bilayer of GaSe-type GaInSe2 (Se-In-Ga-Se from the bottom) on SnSe2 sliding from AbC AccA to AbC BaaB stacking, stacking sequence read from the bottom up, capital letters denote anions, lattice-matched by strain | HSE06-D3(BJ) on r²SCAN+rVV10 geometries (remark: not checked against measurements) | change in the electrostatic potential step (vacuum above minus below) -40.5 mV | switchable 2D polarization (half the magnitude of the change in the vertical dipole per area) 0.179 pC/m
SnSSe over ZrSe$_{2}$ (S, Sn and Se planes from the bottom up) under AbC AbC-to-AbC BcA sliding, stacking sequence read from the bottom up, capital letters denote anions, lattice-matched by strain | HSE06-D3(BJ) on r²SCAN+rVV10 geometries (remark: not checked against measurements) | change in the electrostatic potential step (vacuum above minus below) -19.0 mV | switchable 2D polarization (half the magnitude of the change in the vertical dipole per area) 0.084 pC/m
parallel bilayer of GaSe-type InS on SnSe2 sliding from AbC AbbA to AbC BccB stacking, stacking sequence read from the bottom up, capital letters denote anions, lattice-matched by strain | HSE06-D3(BJ) on r²SCAN+rVV10 geometries (remark: not checked against measurements) | change in the electrostatic potential step (vacuum above minus below) -12.0 mV | switchable 2D polarization (half the magnitude of the change in the vertical dipole per area) 0.053 pC/m
a bilayer of GaSe-type GaInS2 (S-In-Ga-S from the bottom) on SnSe2 sliding from AbC AbbA to AbC BccB stacking, sites lettered from the bottom, anions in capitals, strained to a common lattice | HSE06-D3(BJ) on r²SCAN+rVV10 geometries (remark: not checked against measurements) | change in the electrostatic potential step (vacuum above minus below) -3.8 mV | switchable 2D polarization (half the magnitude of the change in the vertical dipole per area) 0.017 pC/m
parallel bilayer GaSe sliding from the AbbA BccB to the AbbA CaaC configuration, layers pressed together at 8 GPa, registry given from bottom to top, anions as capital letters | HSE06-D3(BJ) on r²SCAN+rVV10 geometries (remark: not checked against measurements) | change in the electrostatic potential step (vacuum above minus below) 106.7 mV | switchable 2D polarization (half the magnitude of the change in the vertical dipole per area) 0.472 pC/m